| Compound | Functional | Remark | Result |
|---|---|---|---|
| KF(100) on a cubic C(100) substrate, lattice match 3 | r²SCAN+rVV10 with HSE06 band edges | - | ΔE_v (KF relative to C) -1.68 eV; ΔE_c (KF relative to C) 1.42 eV |
| Pd₄S(001)/Dy₂O₃(110) contact | r²SCAN+rVV10 with HSE06 band edges | this method failed a lab check: a barrier's change between two metals on one substrate; 4f levels left out | Schottky barrier to the conduction band 2.76 eV; Schottky barrier to the valence band 2.73 eV |
| Ba₂NF(0001) on top of Y₂SiO₅(101̄) | r²SCAN+rVV10 | - | W_sep 1.14 J/m^2; smallest cross-interface atomic separation 2.17 Å; interface dipole Δ -0.818 eV |
| In0.5625Ga0.4375As/GaAs0.3125Sb0.6875 on InP(001) | HSE06 with spin–orbit coupling | - | ΔE_c (GaAs₀.₃₁₂₅Sb₀.₆₈₇₅ relative to In₀.₅₆₂₅Ga₀.₄₃₇₅As) 0.605 eV; ΔE_v (In₀.₅₆₂₅Ga₀.₄₃₇₅As relative to GaAs₀.₃₁₂₅Sb₀.₆₈₇₅) -0.554 eV; computed band gap E_g of In₀.₅₆₂₅Ga₀.₄₃₇₅As 0.601 eV; computed band gap E_g of GaAs₀.₃₁₂₅Sb₀.₆₈₇₅ 0.652 eV |
| Hf(101̄0) on top of GeF₂(101) | r²SCAN+rVV10 | - | smallest cross-interface atomic separation 2.05 Å; interface dipole Δ -0.0737 eV |
| SiC₂N₄(100) on top of Ga₃PO₇(112̄0) | r²SCAN+rVV10 | - | smallest cross-interface atomic separation 1.66 Å |
| Pnma CaZrO3(100) on I-42d MgSiAs2(110), fit 2 | r²SCAN+rVV10 with HSE06 band edges | - | ΔE_v (CaZrO₃ relative to MgSiAs₂) -3.24 eV; ΔE_c (CaZrO₃ relative to MgSiAs₂) 0.635 eV |
| TiN(100) on top of RuSb₂(101) | r²SCAN+rVV10 | - | smallest cross-interface atomic separation 2.15 Å; interface dipole Δ -1.85 eV |